Calculated properties

Q: What does hybrid DFT (HSE06) give for As₂Mg₂O₇ (#5)?
A: The computed Eg is 5.52 eV.